First-principles data

We ran r²SCAN on the coherent (111) twin boundary in AlSb (space group F-43m) (rotational twin, periodic array with a spacing of 36 Å) (remark: not checked against measurements; a shift away from the gap comes only from the repetition) and found that its calculated band-gap shrinkage is 0.009 eV, its ΔEv relative to the perfect crystal is 0.013 eV and its E_CBM − E_CBM(perfect crystal) is 0.005 eV.